First-principles data

Hf2ZrN [Pnna] by DFT (r2SCAN) -> elastic constant (C44) 83.1 GPa, elastic constant (C55) 92.5 GPa, elastic constant (C66) 93.7 GPa
Sc4SbAs3 [Cmmm] by DFT (r2SCAN) -> elastic constant (C11) 156 GPa, elastic constant (C12) 32.5 GPa, elastic constant (C13) 69.3 GPa, elastic constant (C22) 191 GPa, elastic constant (C23) 33.8 GPa, elastic constant (C33) 152 GPa
Sr3MgIn [Cmcm] by DFT (r2SCAN) -> elastic constant (C44) 18.5 GPa, elastic constant (C55) 10.5 GPa, elastic constant (C66) 19.0 GPa
La8IrIn3 [P63mc] by DFT (r2SCAN) -> elastic constant (C11) 68.5 GPa, elastic constant (C12) 41.4 GPa, elastic constant (C13) 26.6 GPa, elastic constant (C33) 48.4 GPa, elastic constant (C44) 24.5 GPa
Rb3CuCl5 [Ibam] by r²SCAN+rVV10 -> elastic constant (C44) 12.5 GPa, elastic constant (C55) 12.0 GPa, elastic constant (C66) 9.6 GPa
TiFeCo4 [F-43m] by DFT (r2SCAN) -> elastic constant (C11) 252 GPa, elastic constant (C12) 157 GPa, elastic constant (C44) 120 GPa
Ca2MgSbO6 [P2_1/c] by DFT (r2SCAN) -> elastic constant (C46) 2.7 GPa
Pd2CuAu [P4/mmm] by DFT (r2SCAN) -> elastic constant (C11) 204 GPa, elastic constant (C12) 148 GPa, elastic constant (C13) 155 GPa, elastic constant (C33) 210 GPa, elastic constant (C44) 72.8 GPa, elastic constant (C66) 62.8 GPa
Pt3Sn2Bi [Cmcm] by DFT (r2SCAN) -> elastic constant (C44) 49.2 GPa, elastic constant (C55) 44.7 GPa, elastic constant (C66) 26.1 GPa
YSc7 [Immm] by DFT (r2SCAN) -> elastic constant (C11) 102 GPa, elastic constant (C12) 28.9 GPa, elastic constant (C13) 20.2 GPa, elastic constant (C22) 97.0 GPa, elastic constant (C23) 33.3 GPa, elastic constant (C33) 105 GPa
Sc6NiIr5 [Cmmm] by DFT (r2SCAN) -> elastic constant (C44) 81.6 GPa, elastic constant (C55) 81.2 GPa, elastic constant (C66) 38.3 GPa
Dy2Cu(SO4)2(TeO3)2 [P-1] by DFT (r2SCAN) -> elastic constant (C44) 37.0 GPa, elastic constant (C55) 50.8 GPa, elastic constant (C66) 32.4 GPa, elastic constant (C14) 7.8 GPa, elastic constant (C15) 1.2 GPa, elastic constant (C16) 11.5 GPa